Simulation summary

Dion–Jacobson layered perovskite CsLaNb2O7, +2% uniaxial strain along [100], other dimensions held | r2SCAN (remark: doubtful) | hole conductivity effective mass (directional harmonic mean) 1.630 m₀
ScGaN2O8 (P-4) | revPBE | m_e* 3.30 m₀